Compound	Space group	Theory	Remark	Energy above competing phases [meV/atom]
Na2Sn2Se3	I213	r²SCAN+rVV10	with spin-orbit coupling	41
PbBiSe2Br	Pnma	hybrid DFT (HSE06)	-	21
MnSn2	I4/mcm	DFT (r2SCAN)	with spin-orbit coupling	52
half-Heusler HfIrBi	-	r²SCAN+rVV10	with spin-orbit coupling	49
PaCF	C2/m	DFT (r2SCAN)	with spin-orbit coupling	32
ZnIn2SnO6	R3	r²SCAN+rVV10	-	34